Simulation summary

* Kr [Fm-3m]: HSE06+D3 (remark: doubtful) hole effective mass mh* harmonically averaged over directions 2.671 m_e
* C2H6Hg2O6S2 [C2/c], pressure: 6 GPa: rVV10 hole effective mass mh* harmonically averaged over directions 1.463 m_e
* LiTiRhGe [F-43m], on the lattice of LiHfRhGe: TASK hole effective mass mh* harmonically averaged over directions 0.719 m_e
* BaAu2GeS2Se2 [P21212], on the lattice of SrAu2GeS2Se2: GGA-PBEsol hole effective mass mh* harmonically averaged over directions 0.444 m_e
* Cl3CsLi2 [P-4m2]: r2SCAN+SOC (remark: doubtful) hole effective mass mh* harmonically averaged over directions 2.076 m_e
* chalcopyrite As2GeMg, +1.2% (100) biaxial strain: GGA-PBEsol hole effective mass mh* harmonically averaged over directions 0.129 m_e, energy relative to the unstrained structure 1.583 meV/atom, average in-plane stress (σxx + σyy)/2 (tensile > 0) 0.870 GPa
* PbMg4Se2Te3 [I-4m2]: GGA-PBEsol hole effective mass mh* harmonically averaged over directions 1.210 m_e
* InO4W [P-3m1], -2% (10-10) biaxial strain: GGA-PBEsol (remark: doubtful) hole effective mass mh* harmonically averaged over directions 2.362 m_e
* N2TeZr2 [Immm]: SCAN+rVV10 hole effective mass mh* harmonically averaged over directions 0.685 m_e
* InFeI3 [C2/m]: r2SCAN+rVV10 (remark: doubtful) hole effective mass mh* harmonically averaged over directions 2.749 m_e
* gamma-SeO2 [Pmc21]: rev-vdW-DF2 hole effective mass mh* harmonically averaged over directions 2.742 m_e
* C10H2F4O2S [P-1]: LDA (remark: doubtful) hole effective mass mh* harmonically averaged over directions 8.416 m_e